Calculated properties

crystal	theory	shortest Ru-Ru bond length at the adsorbate/surface interface [Å]	d_min(C–Ru), adsorbate C to surface Ru [Å]	maximum C–C bond distance in the adsorbate [Å]	longest intra-adsorbate Ru-C bond length [Å]
Ru(cyclo[C(CH2CH3)CCHCHCH])(EtCp) adsorbed on Ru(10-15)	rev-vdW-DF2	2.54	2.15	1.54	2.23